- Sn–O bond cleavage in SnF3-OSn(OH)3 (a cluster model of SnO2) by OH⁻ in aqueous solution, 3 more waters included explicitly, 1 mol dm⁻³ etchant, proceeds by hydrolysis: PBE0-D3(BJ)/SMD//B3LYP-D4 (remark: this method missed its lab check; the change with temperature is unreliable; the metal has fewer neighbors than in many solids, so may react far more easily than its film; the metal may hold too few waters; ωB97M-V's barriers on metals are below measured ones; forms with a further bridge, which can be much lower, were left out) log10 of the Eyring rate constant per bond (s⁻¹) at 80 °C and 1 M etchant 2.7
- the aqueous cleavage of the Si-Si bond of Si(SiH3)2F-SiH3 (a cluster model of silicon) by HF with H3O⁺, 3 further explicit waters, etchant at 1 mol/L, its parts already together, associative path: r2SCAN-D4/SMD//B3LYP-D4 (remark: this method missed its lab check; the change with temperature is unreliable) log10(k_Eyring/s⁻¹) per bond at 80 °C with 1 mol/L pre-associated etchant -8.3
- Ga-O bond cleavage by HCl in aqueous solution in Ga(OH)2(H2O)-OZn(OH)(H2O)2 (a cluster model for In, Ga, Zn or Sn oxides such as IGZO or ITO), 3 more waters included explicitly, 1 mol dm⁻³ etchant with its components already associated, metal first takes up the new ligand: PBE0-D3(BJ)/SMD//B3LYP-D4 (remark: this method missed its lab check; the metal has fewer neighbors than in many solids, so may react far more easily than its film; the metal may hold too few waters; ωB97M-V's barriers on metals are below measured ones; forms with a further bridge, which can be much lower, were left out) log10(k_Eyring/s⁻¹) per bond at 25 °C with 1 mol/L pre-associated etchant 4.7
- Si–O bond cleavage in Si(OH)3-OSi(OH)F2 (a cluster model of SiO2) by HF2⁻ in aqueous solution, 3 extra explicit H2O, [etchant] = 1 M, associative pathway: PBE0-D3(BJ)/SMD//B3LYP-D4 (remark: this method missed its lab check; the change with temperature is unreliable) log10 of the Eyring rate constant per bond (s⁻¹) at 80 °C and 1 M etchant 6.2
- Sc–O bond cleavage in Sc(OH)2(H2O)-OSc(OH)2(H2O) (a cluster model of Sc2O3) by HF2⁻ in aqueous solution, 3 additional explicit water molecules, 1 M etchant, pathway in which the metal first binds the incoming group: LC-ωPBE-D3(BJ)/SMD//B3LYP-D4 (remark: this method missed its lab check; the metal has fewer neighbors than in many solids, so may react far more easily than its film; the metal may hold too few waters; ωB97M-V's barriers on metals are below measured ones; forms with a further bridge, which can be much lower, were left out) log10 of the Eyring rate constant per bond (s⁻¹) at 25 °C and 1 M etchant 3.2
- Al-N bond breaking by acid hydrolysis (H3O⁺, aqueous) in the AlCl2(H2O)-NHAl(OH)2(H2O) cluster model of AlN, 3 more waters included explicitly, 1 mol dm⁻³ etchant, proceeds by hydrolysis: ωB97M-V/C-PCM//B3LYP-D4 (remark: this method missed its lab check; the change with temperature is unreliable; the metal has fewer neighbors than in many solids, so may react far more easily than its film; the metal may hold too few waters; ωB97M-V's barriers on metals are below measured ones; forms with a further bridge, which can be much lower, were left out) log10 of the Eyring rate constant per bond (s⁻¹) at 80 °C and 1 M etchant 9.7, log10 of the Eyring rate constant per bond (s⁻¹) at 160 °C and 1 M etchant 9.1
- the aqueous cleavage of the Si-N bond of Si(NH2)(OH)2-NHSiH3 (a cluster model of silicon nitride) by water (helped by NH3), 3 further explicit waters, etchant at 1 mol/L, associative path: r2SCAN-D4/SMD//B3LYP-D4 (remark: this method missed its lab check; the change with temperature is unreliable; ωB97M-V's Si-N barriers are far below those from measured etch rates) log10 of the Eyring rate constant per bond (s⁻¹) at 80 °C and 1 M etchant 5.3
- aqueous cleavage of the Si-O bond of Si(OH)3-OC(O)CH3 (a cluster model of deposited SiO2) by water (helped by H3PO4), 3 extra explicit H2O, [etchant] = 1 M, associative pathway: PBE0-D3(BJ)/SMD//B3LYP-D4 (remark: this method missed its lab check; the change with temperature is unreliable) log10 of the Eyring rate constant per bond (s⁻¹) at 80 °C and 1 M etchant 5.2, log10 of the Eyring rate constant per bond (s⁻¹) at 160 °C and 1 M etchant 4.4